Computed values

formula; space group; method; remark; energy of formation [eV/atom]
tetragonal ordered Rb0.5K0.5SbO3; P4/mmm; DFT-PBE; -; -1.30
Nb2CoNi; Pmmm; DFT-r2SCAN; doubtful: it includes the strain energy of another functional's geometry; -0.01
HfZr3O8; P-4m2; DFT-r2SCAN; doubtful: it includes the strain energy of another functional's geometry; -3.71
monoclinic HfSi6W2; C2/m; TPSS; doubtful: it includes the strain energy of another functional's geometry; -0.40